Calculated properties

Stillinger-Weber (force field) predicts that monoclinic Cd$_2$ZnSSe$_2$ in No. 8 (-1% equibiaxial strain in (100)) has an energy relative to the unstrained structure of 1.888 meV/atom and a mean in-plane normal stress in the tension-positive convention of -1.209 GPa.
PET-OMat-S (machine-learned potential) predicts that rhombohedral K$_4$ZnCSe in No. 160 (-1% equibiaxial strain in (0001)) has an energy relative to the unstrained structure of 0.742 meV/atom and a mean in-plane normal stress in the tension-positive convention of -0.369 GPa.
MACE-MPA-0 (machine-learned potential) predicts that rhombohedral MgZnSn$_2$O$_6$ in No. 146 (-0.75% equibiaxial strain in (0001)) has an energy relative to the unstrained structure of 1.379 meV/atom and a mean in-plane normal stress in the tension-positive convention of -2.515 GPa.
MEAM (force field) predicts that monoclinic MnFeCo$_2$Ni$_4$ in No. 12 (-1.2% [001] uniaxial strain) has an energy relative to the unstrained structure of 1.126 meV/atom and an applied uniaxial stress (σ > 0 for tension) of -2.723 GPa.
DFT (PBE) gives tetragonal ordered Sn$_{0.25}$Si$_{0.25}$Ge$_{0.5}$ in No. 115 (-3% uniaxial deformation along [100], cell otherwise fixed) an energy relative to the unstrained structure of 8.416 meV/atom and an applied uniaxial stress (σ > 0 for tension) of -3.510 GPa.
SevenNet-l3i5+D3(BJ) (machine-learned potential) predicts that monoclinic SbVBr$_8$ in No. 3 (-3% equibiaxial strain in (010)) has an energy relative to the unstrained structure of 3.375 meV/atom and a mean in-plane normal stress in the tension-positive convention of -0.617 GPa.
DFT (PBE) predicts that HfZrSe4 in I-4m2 (+1.5% uniaxial strain along [001]) has an energy relative to the unstrained structure of 0.473 meV/atom and an applied uniaxial stress (σ > 0 for tension) of 0.395 GPa.
DFT (PBE) gives rhombohedral ordered Mg$_{0.5}$Cd$_{0.5}$Se in No. 160 (-1% equibiaxial strain in (10$\bar{1}$0)) an energy relative to the unstrained structure of 1.185 meV/atom and a mean in-plane normal stress in the tension-positive convention of -0.671 GPa.
SevenNet-0 (machine-learned potential) gives monoclinic CoPtNi$_2$Si$_4$ in No. 11 (+0.8% equibiaxial strain in (001)) an energy relative to the unstrained structure of 0.924 meV/atom and a mean in-plane normal stress in the tension-positive convention of 1.437 GPa.
GFN1-xTB (tight binding) gives dhcp Pd (+2% equibiaxial strain in (0001)) an energy relative to the unstrained structure of 4.302 meV/atom and a mean in-plane normal stress in the tension-positive convention of 1.739 GPa.
PBEsol+D3(BJ) predicts that monoclinic ordered Cd$_{0.5}$Zn$_{0.5}$Cl$_2$ in No. 12 (+1.5% [010]/[001] shear strain) has an energy relative to the unstrained structure of 0.357 meV/atom and a shearing stress (τ) of 0.348 GPa.
rev-vdW-DF2 gives monoclinic Pb$_3$SnO$_4$ in No. 6 (+2% equibiaxial strain in (001)) an energy relative to the unstrained structure of 3.699 meV/atom and a mean in-plane normal stress in the tension-positive convention of 1.697 GPa.
PET-OMAD-S (machine-learned potential) predicts that tetragonal Fe$_2$Si$_5$ in No. 123 (+1.5% equibiaxial strain in (001)) has an energy relative to the unstrained structure of 6.079 meV/atom and a mean in-plane normal stress in the tension-positive convention of 4.901 GPa.
PET-OMat-S (machine-learned potential) predicts that rhombohedral Ge$_2$SiN$_4$ in No. 160 (-1.5% equibiaxial strain in (0001)) has an energy relative to the unstrained structure of 9.101 meV/atom and a mean in-plane normal stress in the tension-positive convention of -10.49 GPa.
EAM (force field) gives cubic Ti$_3$Ag in No. 221 (+1% equibiaxial strain in (001)) an energy relative to the unstrained structure of 0.635 meV/atom and a mean in-plane normal stress in the tension-positive convention of 0.616 GPa.
PET-OMat-S (machine-learned potential) gives trigonal K$_2$PtC$_2$ in No. 164 (+3% equibiaxial strain in (11$\bar{2}$0)) an energy relative to the unstrained structure of 23.73 meV/atom and a mean in-plane normal stress in the tension-positive convention of 4.763 GPa.
DFT (r2SCAN) gives orthorhombic Ga$_2$AlAsSb$_2$ in No. 44 (-2% equibiaxial strain in (001)) an energy relative to the unstrained structure of 7.126 meV/atom and a mean in-plane normal stress in the tension-positive convention of -2.135 GPa.
B3LYP predicts that CuAu-I-type GaSb$_{0.5}$As$_{0.5}$ (biaxially strained by +2.25% in the (100) plane, cell otherwise fixed) (remark: doubtful: it includes the strain energy of another functional's geometry) has an energy relative to the unstrained structure of -8.247 meV/atom.
PBE+D3(BJ) predicts that cinnabar-type HgSe (+1% equibiaxial strain in (0001)) has an energy relative to the unstrained structure of 0.579 meV/atom and a mean in-plane normal stress in the tension-positive convention of 0.371 GPa.
SevenNet-0 (machine-learned potential) gives Co3Cu3Sn2 in Pmm2 (-2.4% uniaxial strain along [100]) an energy relative to the unstrained structure of 2.519 meV/atom and an applied uniaxial stress (σ > 0 for tension) of -2.575 GPa.
PET-OMat-S (machine-learned potential) gives InGaPAs in Cm (+3% biaxial strain in the (001) plane) an energy relative to the unstrained structure of 14.38 meV/atom and a mean in-plane normal stress in the tension-positive convention of 2.972 GPa.
PET-OMAD-S (machine-learned potential) predicts that monoclinic RuPtNi$_2$Al$_8$ in No. 5 (+1.12% [010]/[100] shear strain) has an energy relative to the unstrained structure of 0.310 meV/atom and a shearing stress (τ) of 0.596 GPa.
DFT (PBEsol) gives a free-standing 2D crystal of MoSSe (biaxial in-plane strain ε = +1%) an energy relative to the unstrained structure of 2.616 meV/atom and an average in-plane stress (tensile positive) of 1.525 N/m.
SevenNet-l3i5 (machine-learned potential) predicts that rhombohedral Hf$_5$C$_2$N$_3$ in No. 166 (biaxially strained by -4.5% in the (0001) plane, cell otherwise fixed) has an energy relative to the unstrained structure of 100.9 meV/atom and a mean in-plane normal stress in the tension-positive convention of -33.18 GPa.